{"compound": "H-terminated Si(001)-(2×1)", "system": "band of the scissor of GeH2 bonded to two Si (one mode per cell) at the reacting site before the step H* + H* → H2(g) (with both atoms from the first of two neighbouring top atoms that aren't dimerised (SiH-H and GeH-H); each site atom also has an outer H), slab model with a cell area of 2.4 nm²", "method": "GGA-PBEsol", "remark": "not checked against measurements; rough, from few k-points", "sum of the two in-plane components of the infrared intensity per cell [km/mol]": 13}
{"compound": "NH2-functionalized (101) face of α-cristobalite SiO2 (4.9 groups/nm²)", "system": "band of the symmetric N-H stretch of NH2 bonded to Si (4 modes per cell) at the reacting site after the step N-H* + HfCl4 → N-HfCl3* + HCl, slab model with a cell area of 1.6 nm²", "method": "GGA-PBEsol", "remark": "not checked against measurements; one of several forms of this termination; the product may have lower forms; rough, from few k-points", "sum of the two in-plane components of the infrared intensity per cell [km/mol]": 530}